DFT results

Zr2CuPdAl2 in C2/m / AM05 (remark: doubtful: it includes the strain energy of another functional's geometry) / mixing energy relative to ZrCuAl and ZrPdAl in the Imma structure: 2.159 meV atom⁻¹